orthorhombic Ca3Pt2In (Immm, #71)
functional: r²SCAN
EFG V_zz (In): 0.91 ×10²¹ V/m²
In quadrupolar asymmetry parameter η_Q: 0.42
In quadrupolar coupling constant C_Q (absolute value): 17.0 MHz
highest NQR transition frequency for In: 2.80 MHz